Computed values

PdAl2 in Fm-3m, type: rutile; a second structure type; DFT-calculated bandgap E_g of the rutile-type polymorph: 0.00 eV